crystal; symmetry; theory; result
Sr2MgP2; #36; DFT (r2SCAN); "calculated density 3.222 g/cm^3; average nearest-neighbor distance ⟨d_NN⟩ 2.769 Å; a-axis length 4.334 Å; lattice parameter b 16.42 Å; c-axis lattice parameter 7.576 Å; mean P–neighbor distance (2 nearest neighbors) 2.650 Å"
MgLa2FeSeS5; #1; DFT (PBEsol); "calculated density 4.918 g/cm^3; average nearest-neighbor distance ⟨d_NN⟩ 2.415 Å; a-axis length 6.090 Å; lattice parameter b 6.345 Å; c-axis lattice parameter 6.522 Å; mean S–neighbor distance (2 nearest neighbors) 2.393 Å"